First-principles data

At the PBEsol level, InGaN2 (P3m1) (-0.75% uniaxial strain along [1-100]) shows a ΔE vs. the undeformed cell of 0.468 meV/atom and a uniaxial normal stress (compression negative) of -1.456 GPa.
According to revPBE, 2H-Ge (uniaxial strain ∥ [11-20]: +1%, transverse dimensions constant) has a ΔE vs. the undeformed cell of 0.762 meV/atom and a uniaxial normal stress (compression negative) of 1.052 GPa.
According to PBE+D3(BJ), CdHgSTe (P3m1) (+0.5% uniaxial strain along [0001]) has a ΔE vs. the undeformed cell of 0.132 meV/atom and a uniaxial normal stress (compression negative) of 0.292 GPa.
At the GFN1-xTB (tight binding) level, GaAl2PAs2 (I-4m2, no. 119) (+3% (001) biaxial strain) shows a ΔE vs. the undeformed cell of 10.10 meV/atom and a ⟨σ∥⟩ (tension positive) of 2.282 GPa.
At the PBEsol level, WMoO6 (P4cc) (-2.4% biaxial strain in the (001) plane) (remark: doubtful) shows a ΔE vs. the undeformed cell of 8.121 meV/atom.
At the PBEsol level, CsSnIBr2 (P4/mmm) (-2% uniaxial strain along [110]) shows a ΔE vs. the undeformed cell of 1.178 meV/atom and a uniaxial normal stress (compression negative) of -0.422 GPa.
At the PBE+D3(BJ) level, VOF3 (P21/c) (-0.75% biaxial strain in the (010) plane) shows a ΔE vs. the undeformed cell of 0.500 meV/atom and a ⟨σ∥⟩ (tension positive) of -0.317 GPa.
At the PET-OMat-S (machine-learned potential) level, ZrNb2N3 (Immm, no. 71) (+1.2% (100) biaxial strain) shows a ΔE vs. the undeformed cell of 4.723 meV/atom and a ⟨σ∥⟩ (tension positive) of 5.434 GPa.